Sc4SbTe4 [C2/m] by HSE06 => ΔE_f -1.38 eV/atom
In2Al2PSb3 [P3m1, no. 156] by rMS-RPBEl => ΔE_f -0.16 eV/atom